Simulation summary

monoclinic HfO2 (P21/c), S on O's site next to Sn on Hf's site, charge +1, spin 1/2, on the O site with 3 Hf at a mean 2.08 Å, about C1 symmetry, nucleus: Hf with 7 O at 2.05 to 2.31 Å and 1 S at 2.88 Å, 2.88 Å from the atom with the most spin
functional: hybrid DFT (HSE06)
remark: this charge is never the stable one
spin-up minus spin-down electron count in the atom's Voronoi cell: -0.009 electrons
integrated p spin density inside the atomic PAW sphere: -0.001 electrons
N_d↑ − N_d↓ in the atom's PAW sphere: -0.008 electrons

4H-SiC (P63mc, #186), Mg_{Si}-Si_{C} pair, 4H polytype, charge -1, spin 1/2, on the quasi-cubic site of C and the quasi-cubic site of Si, about C3v symmetry, nucleus: Si with 4 C at 1.90 to 1.91 Å, 3.26 Å from the atom with the most spin
functional: DD-PBE0 on HSE06 geometries
spin-up minus spin-down electron count in the atom's Voronoi cell: 0.006 electrons